{"compound": "H_i near the SiO2/Si0.75Ge0.25(110) interface, Si0.75Ge0.25 coherently strained to Si", "system": "2.2 Å into the Si0.75Ge0.25 from interface 1, bonded to 2 Si at charge +1, bonded to 1 Si at charge -1", "method": "hybrid DFT (HSE06)", "remark": "one site in one model; this method missed its lab check", "0/-1 trap level above the valence band edge of amorphous SiO2 [eV]": 4.48, "energy from the 0/-1 transition level up to the amorphous SiO2 CBM [eV]": 2.99}
{"compound": "near-interface oxygen interstitial in SiO2/4H-SiC(1-100)", "system": "4.7 Å into the amorphous SiO2 from interface 2, bonded to 1 O + 1 Si at charge 0, bonded to 2 Si at charge -2", "method": "hybrid DFT (HSE06)", "remark": "one site in one model; this method missed its lab check", "-1/-2 trap level above the valence band edge of amorphous SiO2 [eV]": 3.79, "energy from the -1/-2 transition level up to the amorphous SiO2 CBM [eV]": 3.69}
{"compound": "interstitial oxygen near the interface between amorphous Al2O3 and the underlying amorphous SiO2", "system": "0.3 Å into the amorphous SiO2 from interface 2, bonded to 1 Al + 1 O + 1 Si at charge 0, bonded to 3 Al at charge -2", "method": "hybrid DFT (HSE06)", "remark": "one site in one model; a metastable level; its depth differs with its charge; this method missed its lab check", "-1/-2 trap level above the valence band edge of amorphous SiO2 [eV]": 2.10, "energy from the -1/-2 transition level up to the amorphous SiO2 CBM [eV]": 5.37}
{"compound": "Mg on Hf's site near the interface of monoclinic HfO2(001) on amorphous SiO2", "system": "1.2 Å into the monoclinic HfO2 from interface 2, at a site bonded to 7 O", "method": "hybrid DFT (HSE06)", "remark": "one site in one model; involves a charge at which the stack's own anions bond to each other; this method missed its lab check", "0/-1 trap level above the valence band edge of amorphous SiO2 [eV]": 2.34, "energy from the 0/-1 transition level up to the amorphous SiO2 CBM [eV]": 5.13}
{"compound": "interstitial O near the interface of SiO2 on the polar faces of GaN", "system": "0.8 Å into the amorphous SiO2 from interface 1, the Ga face, (0001), of GaN against SiO2, bonded to 2 Ga + 1 Si at charge +1, bonded to 1 Ga + 1 Si at charge -2", "method": "hybrid DFT (HSE06)", "remark": "one site in one model; the defect moves or rebonds away from this site; this method missed its lab check", "0/-2 trap level above the valence band edge of amorphous SiO2 [eV]": 3.10, "energy from the 0/-2 transition level up to the amorphous SiO2 CBM [eV]": 4.38}